Computed values

crystal; symmetry; theory; remark; result
PbSc2S4; R-3m, #166; rVV10; -; "hole conductivity effective mass (directional harmonic mean) 0.956 m₀; shear modulus (VRH average) 19.98 GPa; Hill-averaged Young's modulus 51.79 GPa; elastic stiffness constant C11 97.89 GPa; elastic stiffness constant C12 33.21 GPa"
AgCdAlTe3; Cm, #8; PBEsol+U; doubtful; hole conductivity effective mass (directional harmonic mean) 0.167 m₀
xenon dibromide; I4/mmm, #139; r²SCAN+D3(BJ); doubtful; hole conductivity effective mass (directional harmonic mean) 3.462 m₀
LaHgO6I; P312, #149; DFT (r2SCAN); -; hole conductivity effective mass (directional harmonic mean) 3.562 m₀
Sr2Br3Cl; P-4m2; DFT (LDA); -; "hole conductivity effective mass (directional harmonic mean) 0.811 m₀; shear modulus (VRH average) 12.43 GPa; Hill-averaged Young's modulus 33.66 GPa; highest Γ-point phonon frequency of the simulation cell 158.7 1/cm; alloy formation enthalpy from the Fm-3m parent compounds SrCl2 and SrBr2 11.74 meV per atom; νH 0.354"
Mg6SeS5; P-62m, #189; DFT (r2SCAN); -; "hole conductivity effective mass (directional harmonic mean) 0.593 m₀; highest Γ-point phonon frequency of the simulation cell 409.8 1/cm; alloy formation enthalpy from the P63/mmc parent compounds MgSe and MgS 7.016 meV per atom"
RbLi5H4At2; C222, #21; optB88-vdW; -; hole conductivity effective mass (directional harmonic mean) 1.359 m₀
AcAg2BS4; I222, #23; TPSS; -; hole conductivity effective mass (directional harmonic mean) 0.459 m₀
RbAgTe; P-6m2; DFT (r2SCAN); -; hole conductivity effective mass (directional harmonic mean) 0.261 m₀
KPN2; Fd-3m, #227; TASK; doubtful; hole conductivity effective mass (directional harmonic mean) 0.622 m₀
K2Pb2S3; C2/m, #12; rVV10; -; hole conductivity effective mass (directional harmonic mean) 0.532 m₀
ZnCdHfO4; Amm2, #38; M11-L; doubtful; hole conductivity effective mass (directional harmonic mean) 1.830 m₀